DFT results

hybrid DFT (HSE06) predicts that B3PAsSb (No. 44) (at p = 3 GPa) has a computed direct band gap of 1.207 eV.

Experiment gives SiC (cubic, F-43m) at ambient pressure a smallest direct gap of 6.0 eV (300 K). optB88-vdW gives moissanite-6H (SiC) (at p = 7.5 GPa) a computed direct band gap of 3.274 eV.